Computed values

t-Hf0.5Zr0.5O2:Er (P42/nmc) with 6.25% Er on the cation sublattice and 1.56% charge-compensating V_O on the O sublattice, Hf15Zr15Er2O63 SQS supercell, one configuration, matched to the polar phase's (111) plane at -2% biaxial strain, own lowest-energy orientation by r2SCAN+rVV10 (remark: the tetragonal cell is distorted, and is tetragonal only on average) => effective coordination number of O 3.4, mean bond length of O 2.147 Å
Y/Nb co-doped tetragonal ZrO2 (P42/nmc) with 12.5% Y and 12.5% Nb on the cation sites, zero stress, one Zr24Y4Nb4O64 special quasirandom structure (SQS) by r2SCAN+rVV10 => effective coordination number of O 3.1, mean bond length of O 2.132 Å
Mg-substituted Pbca Hf0.5Zr0.5O2 (antipolar orthorhombic), Mg/(all cations) = 3.12%, compensating O vacancy site fraction = 1.56%, zero stress, one Zr16Hf15MgO63 special quasirandom structure (SQS) by r2SCAN+rVV10 => effective coordination number of O 3.4, mean bond length of O 2.136 Å
wurtzite ZnO with Li on 8.33% of the cation sites and Ga on 8.33% of the cation sites, stress-free, one quasi-random Zn40Li4Ga4O48 cell by r2SCAN+rVV10 => effective coordination number of O 3.9, mean bond length of O 1.952 Å
Al–Sc co-doped polar o-phase ZrO2 (Pca2_1) with Al on 3.12% and Sc on 3.12% of cation sites, compensated by vacancies on 1.56% of O sites, zero stress, one Zr30AlScO63 special quasirandom structure (SQS) by r2SCAN+rVV10 => effective coordination number of O 3.3, mean bond length of O 2.130 Å
Sr/Mo co-doped tetragonal ZrO2 (P42/nmc) with 3.12% Sr and 3.12% Mo on the cation sites, zero stress, one Zr30SrMoO64 special quasirandom structure (SQS) by r2SCAN+rVV10 => effective coordination number of O 3.2, mean bond length of O 2.133 Å
monoclinic (P21/c) Hf0.5Zr0.5O2 with Mg on 3.12% of the cation sites and compensating vacancies on 1.56% of the O sites, clamped to the polar phase's (111) plane at 0% biaxial strain, in its own lowest orientation, one quasi-random Zr16Hf15MgO63 cell by r2SCAN+rVV10 (remark: the monoclinic phase is strongly distorted) => effective coordination number of O 3.2, mean bond length of O 2.124 Å
Y- and Nb-codoped o-HfO2 (Pca2₁), Y at 6.25% and Nb at 6.25% of the cation sublattice, (001) film, equibiaxial strain -2%, one SQS realization, cell contents Hf28Y2Nb2O64 by r2SCAN+rVV10 => effective coordination number of O 3.4, mean bond length of O 2.112 Å
polar orthorhombic (Pca21) Hf0.5Zr0.5O2 with Al on 6.25% of the cation sites and compensating vacancies on 1.56% of the O sites, (111) film at +2% biaxial strain, one quasi-random Hf15Zr15Al2O63 cell by r2SCAN+rVV10 => effective coordination number of O 3.2, mean bond length of O 2.117 Å
tetragonal (P42/nmc) HfO2 with Al on 3.12% of the cation sites and Ta on 3.12% of the cation sites, stress-free, one quasi-random Hf30AlTaO64 cell by r2SCAN+rVV10 (remark: the tetragonal cell is distorted, and is tetragonal only on average) => effective coordination number of O 3.1, mean bond length of O 2.104 Å
Ce-substituted Hf0.5Zr0.5O2 with the tetragonal P42/nmc structure and an Ce cation fraction of 25%, zero stress, one Hf12Zr12Ce8O64 special quasirandom structure (SQS) by r2SCAN+rVV10 => effective coordination number of O 3.4, mean bond length of O 2.184 Å
Al- and V-codoped o-ZrO2 (Pca2₁), Al at 9.38% and V at 9.38% of the cation sublattice, zero stress, one Zr26Al3V3O64 special quasirandom structure (SQS) by r2SCAN+rVV10 (remark: the polar phase is strongly distorted) => effective coordination number of O 2.8, mean bond length of O 2.049 Å
polar Pca2₁ Hf0.5Zr0.5O2 containing Ca on 3.12% of cation sites together with compensating O-site vacancies on 1.56% of O sites, Zr16Hf15CaO63 SQS supercell, one configuration, matched to the polar phase's (111) plane at +3% biaxial strain, own lowest-energy orientation by r2SCAN+rVV10 => effective coordination number of O 3.3, mean bond length of O 2.149 Å
polar Pca2₁ Hf0.5Zr0.5O2 containing Sc on 6.25% of cation sites together with compensating O-site vacancies on 1.56% of O sites, (111) film, equibiaxial strain 0%, one SQS realization, cell contents Hf15Zr15Sc2O63 by r2SCAN+rVV10 => effective coordination number of O 3.4, mean bond length of O 2.135 Å
Hf0.25Zr0.75O2:Sr (3.12 cat%) in the monoclinic P21/c phase with compensating V_O on 1.56% of sites, zero stress, one Zr24Hf7SrO63 special quasirandom structure (SQS) by r2SCAN+rVV10 => effective coordination number of O 3.4, mean bond length of O 2.139 Å
(Gd, Ta) co-doped monoclinic HfO2 (P21/c) with 12.5% Gd and 12.5% Ta on the cation sites, zero stress, one Hf24Gd4Ta4O64 special quasirandom structure (SQS) by r2SCAN+rVV10 => effective coordination number of O 3.3, mean bond length of O 2.128 Å